DFT results

[PBEsol] Cu (copper) (space group Fm-3m), Pt impurity on the (111) surface, unreconstructed, with the A step (close-packed, with a square microfacet), on the vicinal (557) surface with terraces 12.4 Å wide, one Pt per 7.6 Å of step, with Pt in place of a top-layer Cu atom at the step's foot (remark: converged only to about 0.04 eV): work-function shift Δφ with respect to the clean surface = 0.09 eV